Calculated properties

Au2Nb2Sr in I4/mmm, No. 139 was studied in hybrid DFT (HSE06) (remark: doubtful: the cell is unstable against strain in DFT), where its elastic constant C11 equals 87.11 GPa, its elastic constant C12 equals 122.8 GPa, its elastic constant C13 equals 74.13 GPa, its elastic constant C33 equals 148.5 GPa and its elastic constant C44 equals 41.13 GPa. Within SevenNet-0 (machine-learned potential), Ba2NiCu in R3m is found to have an elastic constant C11 of 35.57 GPa, an elastic constant C12 of 22.92 GPa, an elastic constant C13 of -0.44 GPa, an elastic constant C33 of -1.73 GPa and an elastic constant C44 of -0.53 GPa. Within PET-MAD-S 1.6 (machine-learned potential), KIF2 in P63/mmc is found to have an elastic constant C11 of 33.56 GPa, an elastic constant C12 of 10.81 GPa, an elastic constant C13 of 13.82 GPa, an elastic constant C33 of 31.73 GPa and an elastic constant C44 of -6.46 GPa. Within DFT (LDA), Pt2Ti2GeC in R3m, No. 160 (remark: doubtful: the cell is unstable against strain in DFT) is found to have an elastic constant C11 of 258.1 GPa, an elastic constant C12 of 158.7 GPa, an elastic constant C13 of 139.7 GPa, an elastic constant C33 of 286.3 GPa and an elastic constant C44 of 3.63 GPa. ZnCd2Mg in Fm-3m, No. 225 was studied in DFT (LDA) (remark: doubtful: the cell is unstable against strain in DFT), where its elastic constant C11 equals 46.81 GPa, its elastic constant C12 equals 73.05 GPa and its elastic constant C44 equals 9.33 GPa. Na2YGaS4 in I-4 was studied in DFT (PBEsol) (remark: doubtful: it relaxed to a cell whose proportions differ from the given one's by over 8%), where its elastic constant C11 equals 63.08 GPa, its elastic constant C12 equals 27.21 GPa, its elastic constant C13 equals 26.19 GPa, its elastic constant C33 equals 17.36 GPa and its elastic constant C44 equals 9.14 GPa. Ni3Nb in Pm-3n, No. 223 was studied in DFT (PBEsol) (remark: doubtful: the cell is unstable against strain in DFT), where its elastic constant C11 equals 402.7 GPa, its elastic constant C12 equals 138.1 GPa and its elastic constant C44 equals -34.28 GPa. Within EAM (force field), TaCu in P-6m2 is found to have an elastic constant C11 of 75.32 GPa, an elastic constant C12 of 251.8 GPa, an elastic constant C13 of 53.73 GPa, an elastic constant C33 of 243.6 GPa and an elastic constant C44 of 27.79 GPa. Within DFT (r2SCAN), CoFe7 in Fm-3m (remark: doubtful) is found to have an elastic constant C11 of 39.38 GPa, an elastic constant C12 of 252.7 GPa and an elastic constant C44 of -14.77 GPa. B7NP6 in I-4m2, No. 119 was studied in PET-MAD-S 1.6 (machine-learned potential), where its elastic constant C11 equals 415.2 GPa, its elastic constant C12 equals 29.63 GPa, its elastic constant C13 equals 93.60 GPa, its elastic constant C33 equals 371.9 GPa and its elastic constant C44 equals -8732 GPa. Within PET-OMat-S+D3(BJ) (machine-learned potential), Ag3NaK2Sb2 in R-3m, No. 166 is found to have an elastic constant C11 of 39.75 GPa, an elastic constant C12 of 14.76 GPa, an elastic constant C13 of 15.33 GPa, an elastic constant C33 of 44.69 GPa and an elastic constant C44 of 0.96 GPa. Within PET-OMAD-S (machine-learned potential), NaPbIrH6 in P3m1 is found to have an elastic constant C11 of 65.99 GPa, an elastic constant C12 of 18.99 GPa, an elastic constant C13 of -1.08 GPa, an elastic constant C33 of 50.36 GPa and an elastic constant C44 of 0.89 GPa. Within SevenNet-l3i5 (machine-learned potential), PbZnSb2 in I-42d, No. 122 is found to have an elastic constant C11 of 43.21 GPa, an elastic constant C12 of 31.01 GPa, an elastic constant C13 of 34.74 GPa, an elastic constant C33 of 49.92 GPa, an elastic constant C44 of 12.07 GPa and a highest zone-centre vibration of the computed cell of 175.2 cm⁻¹. SnHfO4 in I4_1/amd, No. 141 was studied in DFT (PBEsol) (remark: doubtful: the cell is unstable against strain in DFT), where its elastic constant C11 equals 307.3 GPa, its elastic constant C12 equals 102.3 GPa, its elastic constant C13 equals 131.1 GPa, its elastic constant C33 equals 422.1 GPa and its elastic constant C44 equals 59.63 GPa. Within PET-MAD-S 1.6 (machine-learned potential), PbHgBe2Te4 in P3m1 is found to have an elastic constant C11 of 56.66 GPa, an elastic constant C12 of 21.26 GPa, an elastic constant C13 of 27.53 GPa, an elastic constant C33 of 81.32 GPa and an elastic constant C44 of -11.30 GPa. Within DFT (PBEsol), KRbSe6At2 in R3, No. 146 is found to have an elastic constant C11 of 11.94 GPa, an elastic constant C12 of 11.04 GPa, an elastic constant C13 of 4.20 GPa, an elastic constant C33 of 6.36 GPa and an elastic constant C44 of 1.86 GPa.